* KNb(BO$_3$)$_2$ (#148): DD-r2SCANH with spin-orbit coupling calculated band gap 5.83 eV
* Cs2Er2W2SiO12 (P212121): PBE0 (remark: 4f levels left out) calculated band gap 5.70 eV
* NaMnF3 (Pnma): a symmetry test for polarity (on r2SCAN+U's structure) ideal switching field 0 MV/cm
* Ti$_3$Ge (0 1 0) (#63): DFT-r2SCAN surface energy 1.76 J/m2
* Sn2OF2 (C2/m): DFT-HSE06 formation energy -1.87 eV/atom
* Ba3MoN4 (P-421c), (101) surface: DFT-r2SCAN ionization energy 1.63 eV
* ordered ZnGa$_{0.5}$Al$_{1.5}$ (#194): r2SCAN, from the optical spectrum plasma energy of the free electrons 8.54 eV
* TlPd2Se3 (P-3m1): DFT-HSE06 calculated band gap 0.16 eV
* CeHf7O16 (P1), temperature: 300: Boltzmann equation in PET-OMat, on a structure that the potential relaxed and DFT didn't share of the lattice thermal conductivity that is tunnelling between modes at 300 K by the Boltzmann equation in a learned potential 15.76 %, share of the heat-carrying phonons' scattering that is by four-phonon collisions at 300 K by the Boltzmann equation in a learned potential 3.6 %, free path beyond which half of the heat is carried at 300 K by the Boltzmann equation in a learned potential 21.5 nm, lattice thermal conductivity along a at 300 K by the Boltzmann equation in a learned potential 4.49 W/(m K), lattice thermal conductivity along b at 300 K by the Boltzmann equation in a learned potential 3.63 W/(m K), lattice thermal conductivity along c at 300 K by the Boltzmann equation in a learned potential 5.14 W/(m K)
* LaZn12Al (Fm-3c): DFT (LDA) density 7.53 g/cm³, energy above competing phases 29 meV/atom, states at Fermi level 0.21 per eV per atom
* RbPd$_2$P$_2$ (#63): DFT-r2SCAN spin polarisation of the current, negative for the minority spin 0.00 %, lowest plasma frequency of any direction 0.29 eV, highest plasma frequency of any direction 4.64 eV, resistivity times mean free path 28.5 10⁻¹⁶ Ω m², resistivity times mean free path, along the best axis 15.3 10⁻¹⁶ Ω m², root-mean-square Fermi velocity 6.12 10⁵ m/s
* K$_4$Ba$_2$Y$_2$Se$_6$IBr (#6): DFT-r2SCAN bulk modulus 27 GPa
* chalcopyrite-type ZnGeP$_2$, temperature: 300, mass of: Zn, mass: 28.1: Boltzmann equation in r2SCAN, with Zn's mass set to 28.1 share of the lattice thermal conductivity that is tunnelling between modes at 300 K by the Boltzmann equation in r2SCAN, with one element's mass changed 0.53 %, share of the heat-carrying phonons' scattering that is by four-phonon collisions at 300 K by the Boltzmann equation in r2SCAN, with one element's mass changed 6.3 %, free path beyond which half of the heat is carried at 300 K by the Boltzmann equation in r2SCAN, with one element's mass changed 446.0 nm, lattice thermal conductivity along a at 300 K by the Boltzmann equation in r2SCAN, with one element's mass changed 42.57 W/(m K), lattice thermal conductivity along b at 300 K by the Boltzmann equation in r2SCAN, with one element's mass changed 42.57 W/(m K), lattice thermal conductivity along c at 300 K by the Boltzmann equation in r2SCAN, with one element's mass changed 45.94 W/(m K)
* Tm11S14 (P-1): DFT-r2SCAN density 6.90 g/cm³, energy above competing phases -2 meV/atom, states at Fermi level 0.29 per eV per atom
* BePt$_4$S$_5$ (#119): DFT-HSE06 calculated least direct gap 2.01 eV
* Cs$_5$As$_6$F (#187): r2SCAN+rVV10 density 4.12 g/cm³, energy above competing phases 48 meV/atom, cohesive energy 2.86 eV/atom
* BaCu14O8 (P3121): r2SCANh calculated band gap 1.88 eV
* Be$_2$VN$_3$ (#36): DFT-r2SCAN density 3.52 g/cm³
* TmAcSc$_2$O$_6$ (#26): DD-RSH-CAM (remark: 4f levels left out) calculated band gap 7.34 eV
* Mg2Ir3Si (P63/mmc), (10-11) surface: DFT-r2SCAN surface energy 1.73 J/m2
* ordered Mg$_{0.5}$Zn$_{0.5}$O (#65): DFT-r2SCAN shear modulus 36 GPa, Young's modulus 99 GPa
* VOF (Pnma): r2SCAN+U volume 12.1 Å³/atom
* TiBeB (10$\bar{1}$2) (#194): DFT-r2SCAN surface energy 2.74 J/m2
* LaAsO (#63): DFT (LDA) shear modulus 44 GPa, Young's modulus 112 GPa
* Cu$_2$CdSiTe$_2$S$_2$ (#5): DFT-HSE06 calculated least direct gap 1.62 eV
* KNiO$_2$ (#2): r2SCAN+U density 3.63 g/cm³, energy above competing phases -8 meV/atom
* Co$_3$Ir (30$\bar{3}$1) (#194): DFT-r2SCAN surface energy 2.45 J/m2
* Cs$_2$Ni(O$_2$)$_2$ (#71): r2SCAN+U formation energy -0.91 eV/atom
* Ca2GeS4 (Pnma): r2SCAN+rVV10 volume 25.0 Å³/atom
* Hf3Al2Ge2 (Immm): DFT-PBEsol formation energy -0.49 eV/atom
* Ba$_4$SrO$_4$ (1 0 1) (#87): DFT-r2SCAN work function 2.42 eV
* Bi$_3$S$_4$Br (#12): DFT-r2SCAN density 5.00 g/cm³, energy above competing phases 51 meV/atom, cohesive energy 2.94 eV/atom